Computed values

- LiTl2AsS4 (Fddd): r2SCAN+rVV10 E_exf 15.3 meV/Å^2, E_exfoliation 69 meV/atom, exfoliation energy relative to a lower-energy bulk stacking 24.7 meV/Å^2
- MnC2O6 (R-3): r2SCAN+U+rVV10 E_exf 17.6 meV/Å^2, E_exfoliation 35 meV/atom, exfoliation energy relative to a lower-energy bulk stacking 22.0 meV/Å^2, monolayer E_vac − E_VBM 8.14 eV
- gold scandium telluride (AuScTe2) (P21/c): r2SCAN+rVV10 E_exf 17.9 meV/Å^2, E_exfoliation 69 meV/atom, monolayer E_vac − E_VBM 5.31 eV, monolayer electron affinity 4.42 eV
- C2H6BaN4O5 (P21/c): r2SCAN+rVV10 E_exf 33.9 meV/Å^2, E_exfoliation 54 meV/atom, rigid-layer exfoliation energy 51.1 meV/Å^2, monolayer E_vac − E_VBM 6.32 eV
- C7H7ClCoN2O4 (C2/c): r2SCAN+rVV10 E_exf 29.8 meV/Å^2, E_exfoliation 37 meV/atom, monolayer E_vac − E_VBM 2.98 eV, monolayer electron affinity 1.34 eV, M_tot (monolayer) 3 μB per formula unit
- Ni5SiS2 (I4/mmm): r2SCAN+rVV10 E_exf 30.2 meV/Å^2, E_exfoliation 46 meV/atom, Fermi-level DOS of the isolated layer 0.40 per eV per atom, Φ_monolayer 5.31 eV, layer thickness between outermost atomic planes 6.06 Å
- AgSeO3 (C2/m): r2SCAN+rVV10 E_exf 20.6 meV/Å^2, E_exfoliation 50 meV/atom, monolayer E_vac − E_VBM 5.92 eV, monolayer electron affinity 5.41 eV, layer thickness between outermost atomic planes 4.52 Å
- strontium carbide (SrC) (C2/m): r2SCAN+rVV10 E_exf 59.4 meV/Å^2, E_exfoliation 227 meV/atom, exfoliation energy relative to a lower-energy bulk stacking 60.5 meV/Å^2, Fermi-level DOS of the isolated layer 0.48 per eV per atom, Φ_monolayer 3.41 eV
- scandium gallium bromide (ScGaBr4) (C2/m): r2SCAN+rVV10 E_exf 10.5 meV/Å^2, E_exfoliation 52 meV/atom, exfoliation energy relative to a lower-energy bulk stacking 10.7 meV/Å^2, monolayer E_vac − E_VBM 5.95 eV
- PaOSCl (R3m): r2SCAN+rVV10 E_exf 16.0 meV/Å^2, E_exfoliation 50 meV/atom, work function difference ΔΦ between the two faces of the monolayer 0.09 eV
- SnP2Se6 (R3): r2SCAN+rVV10 E_exf 16.8 meV/Å^2, E_exfoliation 65 meV/atom, monolayer E_vac − E_VBM 5.95 eV
- NiTeSe4 (C2/m): r2SCAN+rVV10 E_exf 23.5 meV/Å^2, E_exfoliation 95 meV/atom, Φ_monolayer 5.15 eV, layer thickness between outermost atomic planes 3.16 Å, bulk layer spacing d 5.63 Å
- VTa2Se2S4 (Cm): r2SCAN+rVV10 E_exf 21.3 meV/Å^2, E_exfoliation 68 meV/atom, exfoliation energy relative to a lower-energy bulk stacking 21.8 meV/Å^2
- YSbI6 (C2): r2SCAN+rVV10 E_exf 11.4 meV/Å^2, E_exfoliation 69 meV/atom, exfoliation energy relative to a lower-energy bulk stacking 11.8 meV/Å^2
- MnTeS (P3m1): r2SCAN+rVV10 E_exf 25.7 meV/Å^2, E_exfoliation 97 meV/atom, Fermi-level DOS of the isolated layer 0.28 per eV per atom, work function difference ΔΦ between the two faces of the monolayer 1.27 eV, M_tot (monolayer) 3.18 μB per formula unit
- lithium manganese iodide (Li2MnI4) (I-42m): r2SCAN+U+rVV10 E_exf 10.2 meV/Å^2, E_exfoliation 69 meV/atom, monolayer E_vac − E_VBM 6.81 eV
- MnPSe4 (C2/m): r2SCAN+rVV10 E_exf 20.4 meV/Å^2, E_exfoliation 72 meV/atom, Fermi-level DOS of the isolated layer 0.24 per eV per atom, Φ_monolayer 5.23 eV, M_tot (monolayer) 2.34 μB per formula unit
- CrTeSe (P21/m): r2SCAN+rVV10 E_exf 24.8 meV/Å^2, E_exfoliation 98 meV/atom, rigid-layer exfoliation energy 33.5 meV/Å^2, Fermi-level DOS of the isolated layer 0.39 per eV per atom, Φ_monolayer 5.56 eV
- Bi2WO10Te2 (C2/c): r2SCAN+rVV10 E_exf 53.6 meV/Å^2, E_exfoliation 122 meV/atom, monolayer E_vac − E_VBM 6.15 eV
- CoSb2F12 (P-1): r2SCAN+U+rVV10 E_exf 18.3 meV/Å^2, E_exfoliation 29 meV/atom, monolayer E_vac − E_VBM 9.60 eV, monolayer electron affinity 5.64 eV
- TiCl3 (P-1): r2SCAN+U+rVV10 E_exf 11.9 meV/Å^2, E_exfoliation 49 meV/atom, monolayer E_vac − E_VBM 6.64 eV, monolayer electron affinity 4.85 eV
- lead tin sulfide (PbSnS2) (Pmc21): r2SCAN+rVV10 E_exf 34.6 meV/Å^2, E_exfoliation 153 meV/atom, work function difference ΔΦ between the two faces of the monolayer 0.86 eV, layer thickness between outermost atomic planes 2.92 Å
- PbCN2 (Pnma): r2SCAN+rVV10 E_exf 25.8 meV/Å^2, E_exfoliation 68 meV/atom, monolayer E_vac − E_VBM 4.65 eV
- lithium manganese iodide (LiMnI4) (P2/m): r2SCAN+U+rVV10 E_exf 14.0 meV/Å^2, E_exfoliation 68 meV/atom, Fermi-level DOS of the isolated layer 0.43 per eV per atom, Φ_monolayer 6.40 eV, M_tot (monolayer) 4 μB per formula unit